Computed values

| compound | space group | system | method | remark | result |
|---|---|---|---|---|---|
| Ti2WMoSi4 | Pmm2 | - | vdW-DF-C09 | - | density of states within about 0.4 eV of the Fermi level 0.444 states/eV per atom |
| MoNbSe4 | P-6m2 | Cl substituting for Se (next to 3 Nb), 25% Cl | DFT (LDA) | doubtful: the average over energy may be far from the value at the Fermi level itself, and can even change the other way | density of states within about 0.4 eV of the Fermi level 0.032 states/eV per atom |
| IrO2 | Pa-3 | point defect Al_Ir, 12.5% Al doping | DFT (LDA) | - | density of states within about 0.4 eV of the Fermi level 0.560 states/eV per atom |
| RuRhCoAl3 | Amm2 | - | DFT-PBE | - | density of states within about 0.4 eV of the Fermi level 0.336 states/eV per atom |
| ZrWCO | R3m | point defect Hf_Zr, 1 of 7 replaced | DFT-PBE | - | density of states within about 0.4 eV of the Fermi level 0.330 states/eV per atom |
| SrIrO3 | Cmcm | - | DFT-PBE | - | density of states within about 0.4 eV of the Fermi level 0.470 states/eV per atom; spin polarisation near the Fermi level -9.91 %; largest spin moment on one atom 0.217 μB |
| HfZrN2 | I41/amd | - | DFT-PBEsol | - | density of states within about 0.4 eV of the Fermi level 0.311 states/eV per atom |
| PtTe2 | P-3m1 | - | DFT-PBE | doubtful | density of states within about 0.4 eV of the Fermi level 0.374 states/eV per atom |
| NbW3Te8 | Pm | - | optB88-vdW | - | density of states within about 0.4 eV of the Fermi level 0.347 states/eV per atom |
| ordered Zr0.5Ti0.5N | R-3m | - | DFT-PBEsol | - | density of states within about 0.4 eV of the Fermi level 0.361 states/eV per atom |
| CoCu | P-6m2 | point defect V_Cu×, simulation box of 36 atoms | DFT-PBEsol | - | density of states within about 0.4 eV of the Fermi level 1.056 states/eV per atom; spin polarisation near the Fermi level -63.92 %; largest spin moment on one atom 1.550 μB |
| Be4HfTi3Si4 | P2/m | - | DFT-PBEsol | - | density of states within about 0.4 eV of the Fermi level 0.279 states/eV per atom |
| Au2CuSn3 | P-3m1 | point defect Sb_Sn (site 1 of 3), 16.7% Sb doping | DFT-PBE | - | density of states within about 0.4 eV of the Fermi level 0.390 states/eV per atom |
| Ge2CSi5 | Pm | - | DFT-PBEsol | - | density of states within about 0.4 eV of the Fermi level 0.148 states/eV per atom; energy of mixing from Ge3Si5 and C3Si5 in the Amm2 structure 178.5 meV/atom |
| Cu3Ge | P-6m2 | - | PW91 | - | density of states within about 0.4 eV of the Fermi level 0.327 states/eV per atom |
| Zr4CN3 | Pm-3m | - | DFT-PBEsol | - | density of states within about 0.4 eV of the Fermi level 0.285 states/eV per atom |